DFT results

| formula | system | method | remark | result |
|---|---|---|---|---|
| indium gallium oxide (amorphous, 1 In per 2 Ga) | Ga atom (neighbours O at 1.82, 1.88, 1.91 and 1.92 Å; nearest metal Ga at 2.99 Å; 2.25 Å from the defect) at an O vacancy (charge +2; the missing O was bonded to 3 Ga; nearest metals Ga at 2.0 Å, Ga at 2.1 Å, Ga at 2.2 Å, In at 3.2 Å and Ga at 3.7 Å) | HSE06 on r2SCAN geometries | such values missed their lab check; a learned potential made the glass; includes a lasting rearrangement of the glass | ⁷¹Ga quadrupolar coupling constant C_Q 34.1 MHz; EFG tensor asymmetry 0.57 |
| gallium zinc oxide (amorphous, 2 Ga per 1 Zn) | Ga atom (bonded to 5 O; to 4 O without the defect; 3.39 Å from the defect) at an O vacancy (charge +2; the missing O was bonded to 2 Ga and 1 Zn; nearest metals Ga at 2.3 Å, Ga at 2.5 Å, Ga at 2.6 Å, Zn at 3.1 Å and Ga at 3.4 Å) | HSE06 on r2SCAN geometries | such values missed their lab check; a learned potential made the glass | ⁷¹Ga quadrupolar coupling constant C_Q -21.4 MHz |
| gallium zinc oxide (amorphous, 5 Ga per 1 Zn) | Ga atom (bonded to 4 O; 3.00 Å from the defect) at an O vacancy holding two H (charge 0; as two H on metals; the missing O was bonded to 2 Ga and 1 Zn; nearest metals Ga at 1.7 Å, Ga at 1.9 Å, Zn at 2.0 Å, Ga at 3.0 Å and Ga at 3.2 Å) | LAK on r2SCAN geometries | such values missed their lab check; a learned potential made the glass | ⁷¹Ga quadrupolar coupling constant C_Q 14.0 MHz |
| amorphous In-Ga oxide (In:Ga = 1:5) | Ga atom (bonded to 5 O; 3.82 Å from the defect) at an O vacancy holding two H (charge +2; as one H on metal and a hydroxyl; the missing O was bonded to 3 Ga; nearest metals Ga at 1.8 Å, Ga at 2.1 Å, Ga at 2.1 Å, Ga at 3.1 Å and Ga at 3.6 Å) | LAK on r2SCAN geometries | such values missed their lab check; a learned potential made the glass; the sign means little, as η is near 1 | ⁷¹Ga quadrupolar coupling constant C_Q 12.6 MHz |